WF6 adsorbed on Si0.5Ge0.5(100)-(2×1), with one H on each dimer atom, coverage 0.82 per nm², intact by r²SCAN+rVV10 (remark: the gap nearly closes, so it's sensitive to the cell and method; one random arrangement of the alloy) → Q_Bader(adsorbate), net -0.13 e, adsorbate-induced shift of the vacuum level 0.17 eV
AlN, iron at an interstitial site (Fe_i), neutral, 2 unpaired electrons, 1e20 defects/cm³, 300 K, relaxation-time approximation by HSE06 (partly with r²SCAN force constants) + T-matrix and Boltzmann transport (remark: the same calculation in r2SCAN missed its lab check; leaves out scattering by the defect's spin or reorientation) → 50% accumulation frequency of the lattice thermal conductivity 3.2 THz, mean free path below which phonons carry 50% of the heat 400 nm